Simulation summary

an extra Rh atom in amorphous HfSiO4, charge +3, Fermi level at mid-gap, mean over cells' lowest sites / PBEsol on r2SCAN geometries (remark: not checked against measurements; a learned potential made the glass) / E_sol vs. bulk Rh: 4.70 eV / dissolution energy with respect to a free Rh atom: -1.97 eV
Mo2N (I41/amd, tetragonal), Ti at the Mo position (Ti_Mo) / RPBE on r2SCAN geometries (remark: not checked against measurements; the host's order may not be its lowest; the perfect host can distort, which makes this less sure; the ideal crystal is unstable in this method; may not be converged with the cell's size) / E_sol(Ti), μ_Ti = E_bulk(Ti), μ_Mo = E_bulk(Mo): -2.25 eV
organosilicate glass (SiCOH) with CH3/Si = 1/3 (Si30C10O55H30 model), one HCl molecule, at one cell's lowest site, centred 2.58 Å from the nearest atom of the undisturbed glass, closest contact H to O 1.78 Å / r2SCAN on r2SCAN+rVV10 geometries (remark: not checked against measurements; the glass is a bond-switching model) / E_sol (vs. free gas, < 0 if bound): -0.24 eV
an extra Li atom in amorphous WO3, charge +1, Fermi level at mid-gap, mean over cells' lowest sites / PBEsol on r2SCAN geometries (remark: not checked against measurements; a learned potential made the glass; the glass settled further in some cells) / E_sol vs. bulk Li: -4.36 eV / dissolution energy with respect to a free Li atom: -6.04 eV
single interstitial Ru atom in a-LaAlO3, charge +3, Fermi level at mid-gap, mean over cells' lowest sites / HSE06 on r2SCAN geometries (remark: not checked against measurements; a learned potential made the glass) / dissolution energy with respect to a free Ru atom: -2.78 eV
WN (Pm-3m, cubic), Au interstitial defect (Au_i) / RPBE on r2SCAN geometries (remark: not checked against measurements) / impurity formation energy of Au with μ_Au = E_bulk(Au): 5.36 eV
NiSi (Pnma), Cu on Ni's site / r²SCAN (remark: not checked against measurements) / E_sol(Cu), μ_Cu = E_bulk(Cu), μ_Ni = E_bulk(Ni): 1.36 eV
isolated La atom dissolved in a-SiO2 (OH:Si = 1:6), charge +2, Fermi level at mid-gap, mean over cells' lowest sites / PBEsol on r2SCAN geometries (remark: not checked against measurements; the glass is a bond-switching model; charge or spin leaves the guest in some cells) / E_sol vs. bulk La: -0.84 eV / dissolution energy with respect to a free La atom: -5.59 eV
TiC (Fm-3m, cubic), Ag at the Ti position (Ag_Ti), rich limits set by the pure elements or spontaneous vacancies, ignoring other compounds / RPBE on r2SCAN geometries (remark: not checked against measurements) / heat of solution of bulk silver at the Ti-rich limit: 6.10 eV / heat of solution of bulk silver at the C-rich limit: 5.60 eV
a-SiCN:H with 21 at.% H (modeled as Si46N32C26H28), one Kr atom, at one cell's lowest site, centred 2.54 Å from the nearest atom of the undisturbed glass, closest contact Kr to H 2.60 Å / r2SCAN+rVV10 (remark: not checked against measurements; the glass is a bond-switching model) / E_sol (vs. free gas, < 0 if bound): -0.34 eV / vibrational zero-point contribution to the solution energy E_sol: 0.01 eV
H-free amorphous silicon oxycarbide (9% C) with one extra Ru atom, charge +2, Fermi level at mid-gap, mean over cells' lowest sites / r2SCAN+rVV10 on r2SCAN geometries (remark: not checked against measurements; the glass is a bond-switching model) / E_sol vs. bulk Ru: 5.99 eV / dissolution energy with respect to a free Ru atom: -0.68 eV
densified amorphous SiO2, one Cl2 molecule, at one cell's lowest site, centred 2.48 Å from the nearest atom of the undisturbed glass, closest contact Cl to O 2.78 Å / PBE0-D3(BJ) on r2SCAN+rVV10 geometries (remark: not checked against measurements; the glass is a bond-switching model; for the intact gas, which may also react with the glass) / E_sol (vs. free gas, < 0 if bound): 0.31 eV
OSG (SiCOH) with two methyl groups per three Si atoms (modeled as Si27C18O45H54), one Kr atom, at one cell's lowest site, centred 3.12 Å from the nearest atom of the undisturbed glass, closest contact Kr to H 3.15 Å / rev-vdW-DF2 on r2SCAN+rVV10 geometries (remark: not checked against measurements; the glass is a bond-switching model) / E_sol (vs. free gas, < 0 if bound): -0.24 eV
single interstitial Y atom in a-Si3N4, charge +3, Fermi level at mid-gap, mean over cells' lowest sites / r2SCAN+rVV10 on r2SCAN geometries (remark: not checked against measurements; a learned potential made the glass; the guest binds to a flaw of the glass in some cells; the glass settled further in some cells) / E_sol vs. bulk Y: -0.25 eV / dissolution energy with respect to a free Y atom: -4.59 eV
additional molybdenum atom in an amorphous SiOCN matrix containing 11% hydrogen, charge 0, mean over cells' lowest sites / r²SCAN (remark: not checked against measurements; the glass is a bond-switching model) / E_sol vs. bulk Mo: 3.59 eV / dissolution energy with respect to a free Mo atom: -2.03 eV
Al3Sc (Pm-3m), Si on Al's site / optB86b-vdW on r2SCAN geometries (remark: not checked against measurements) / E_sol(Si), μ_Si = E_bulk(Si), μ_Al = E_bulk(Al): 0.31 eV
AlRu (Pm-3m, cubic), He interstitial defect (He_i), most stable site, He next to 2 Ru and 4 Al, He taken from He gas / PBEsol on rescaled r2SCAN geometries (remark: not checked against measurements) / E_sol (no ZPE): 4.48 eV / impurity solution energy after r2SCAN zero-point correction: 4.58 eV
TaN (P-6m2, hexagonal), Ni interstitial defect (Ni_i) / r²SCAN (remark: not checked against measurements) / impurity formation energy of Ni with μ_Ni = E_bulk(Ni): 6.62 eV
amorphous AlN network, one He atom, at one cell's lowest site, centred 2.29 Å from the nearest atom of the undisturbed glass, closest contact He to Al 2.34 Å / r2SCAN+rVV10 (remark: not checked against measurements; a learned potential made the glass) / E_sol (vs. free gas, < 0 if bound): 0.55 eV / vibrational zero-point contribution to the solution energy E_sol: 0.07 eV
amorphous Si36F8O68 representing fluorosilicate glass (SiOF) with 7 at.% F, one N2 molecule, at one cell's lowest site, centred 2.98 Å from the nearest atom of the undisturbed glass, closest contact N to F 3.07 Å / r2SCAN+rVV10 (remark: not checked against measurements; the glass is a bond-switching model) / E_sol (vs. free gas, < 0 if bound): -0.27 eV / vibrational zero-point contribution to the solution energy E_sol: 0.02 eV
Ni3Si (Pm-3m, cubic), F interstitial defect (F_i), most stable site, F next to 1 Si and 3 Ni, F taken from HF with release of H2 / PBEsol on rescaled r2SCAN geometries (remark: not checked against measurements) / E_sol (no ZPE): 4.76 eV / impurity solution energy after r2SCAN zero-point correction: 4.73 eV
SiBCN (amorphous, 8 at% H, model formula Si28B24N54C8H10), one NH3 molecule, at one cell's lowest site, centred 2.45 Å from the nearest atom of the undisturbed glass, closest contact H to N 1.75 Å / r2SCAN+rVV10 (remark: not checked against measurements; the glass is a bond-switching model; for the intact gas, which may also react with the glass) / E_sol (vs. free gas, < 0 if bound): -1.88 eV / vibrational zero-point contribution to the solution energy E_sol: 0.15 eV
AlTiN2 (I41/amd, tetragonal), Mn interstitial defect (Mn_i), an ordered alloy / optB86b-vdW on r2SCAN geometries (remark: not checked against measurements) / impurity formation energy of Mn with μ_Mn = E_bulk(Mn): 7.22 eV
Ti2CN (I41/amd), interstitial H, most stable site, H next to 1 C, H taken from H2 gas / r²SCAN (remark: not checked against measurements) / E_sol (no ZPE): 1.65 eV / dissolution energy including zero-point vibrational energy: 1.82 eV
single interstitial Y atom in a-SiO2, charge 0, mean over cells' lowest sites / HSE06 on r2SCAN geometries (remark: not checked against measurements; a learned potential made the glass) / dissolution energy with respect to a free Y atom: -3.56 eV
single interstitial Sn atom in a-Ta50N32O18, relaxed from the largest voids, mean over sites / PBEsol on r2SCAN geometries (remark: not checked against measurements; a learned potential made the glass) / E_sol vs. bulk Sn: 1.33 eV
Al2Au (Fm-3m, cubic), one C atom captured by the Al monovacancy, C next to 4 Al and 1 Au, host Au displaced off the lattice sites, including the vacancy's formation, C taken from diamond, removed Al referred to the pure element / RPBE on rescaled r2SCAN geometries (remark: not checked against measurements) / E_sol (no ZPE): 3.43 eV
single interstitial Al atom in a-Sc2O3, charge +3, Fermi level at mid-gap, mean over cells' lowest sites / DD-PBE0 on r2SCAN geometries (remark: not checked against measurements; a learned potential made the glass; the glass settled further in some cells) / dissolution energy with respect to a free Al atom: -7.99 eV
TiN (Fm-3m), interstitial Co / r²SCAN (remark: not checked against measurements) / impurity formation energy of Co with μ_Co = E_bulk(Co): 6.16 eV
TaSi2 (P6222, hexagonal), Li at the Ta position (Li_Ta), rich limits set by the pure elements or spontaneous vacancies, ignoring other compounds / PBEsol on r2SCAN geometries (remark: not checked against measurements) / heat of solution of bulk lithium at the Ta-rich limit: 2.13 eV / heat of solution of bulk lithium at the Si-rich limit: 0.38 eV
AlTi2N (P63/mmc, hexagonal), Ru at the Ti position (Ru_Ti) / PBEsol on r2SCAN geometries (remark: not checked against measurements) / E_sol(Ru), μ_Ru = E_bulk(Ru), μ_Ti = E_bulk(Ti): 2.24 eV
borophosphosilicate glass with three B and two P to 14 Si (modelled as Si28B6P4O75), one Cl2 molecule, at one cell's lowest site, centred 3 Å from the nearest atom of the undisturbed glass, closest contact Cl to O 2.94 Å / PBE0-D3(BJ) on r2SCAN+rVV10 geometries (remark: not checked against measurements; the glass is a bond-switching model) / E_sol (vs. free gas, < 0 if bound): -0.55 eV